DFT results

defect complex of an oxygen vacancy and an added hydrogen atom near the a-La₂O₃/a-HfO₂ heterointerface, in the amorphous HfO₂, 0.5 Å away from interface 1 / HSE06 (remark: one site in one model; the glass itself may hold the carrier; this method missed its lab check) / Et − Ev (+1/-1), a-La₂O₃: 4.24 eV
alpha-quartz GeO2 (P3121), F on O's site next to Y on Ge's site, charge +1, spin 1/2, about C1 symmetry, nucleus: Y with 5 O at 2.00 to 2.76 Å and 1 F at 2.19 Å, part of the defect, 2.63 Å from the atom with the most spin / DD-PBE0 on HSE06 geometries (remark: the isotropic part lacks core polarization) / isotropic HFCC of ⁸⁹Y: 2.83 MHz / A_dip(⁸⁹Y) (A∥ = A_iso + 2A_dip): 0.04 MHz